DFT results

formula, symmetry, system, method, result
SrAuSn, P4/nmm, on the lattice of SrRhSn, hybrid DFT (HSE06), density of states within about 0.2 eV of the Fermi level 0.486 states/eV per atom
Co2PtPdSi2, P4mm, uniaxially strained by +2.25% along [110], vdW-DF3-opt1, "density of states within about 0.2 eV of the Fermi level 0.755 states/eV per atom; energy relative to the unstrained cell 4.055 meV/atom; uniaxial stress, positive in tension 4.737 GPa"
CaMgIn, P4/nmm, -, vdW-DF-cx, density of states within about 0.2 eV of the Fermi level 0.461 states/eV per atom
NbF4, I4/mmm, uniaxially strained by -2% along [100], rVV10, "density of states within about 0.2 eV of the Fermi level 0.667 states/eV per atom; energy relative to the unstrained cell 5.113 meV/atom; uniaxial stress, positive in tension -6.254 GPa"